Simulation summary

When trigonal IrLaSbO6 in P-31c is calculated with DFT-PBEsol, the atomic volume is 14 Å3/atom.
When AlGaN2 in P-3m1 is calculated with MACE-MPA-0 (machine-learned potential), the atomic volume is 9 Å3/atom.
We ran DFT (r2SCAN) on tetragonal AgZrGe2 in P4/nmm and found that its atomic volume is 18 Å3/atom.
When tetragonal PdCoLaSb2 in P4/nmm is calculated with DFT-PBEsol, the atomic volume is 20 Å3/atom.
When orthorhombic IrCr2 in Cmcm ((001) in-plane biaxial strain of -3%) is calculated with DFT-PBEsol, the atomic volume is 12 Å3/atom.
We ran HSE06+D3(BJ) on monoclinic C7H4I2Se in P2_1/m and found that its atomic volume is 15 Å3/atom.
When trigonal GaNbZrC in P-3m1 (P3m1 ordering, 0% unlike pairs) is calculated with PET-OMat-S (machine-learned potential), the atomic volume is 16 Å3/atom.
We ran DFT (r2SCAN) on monoclinic NbMoAs3 in C2/m and found that its atomic volume is 19 Å3/atom.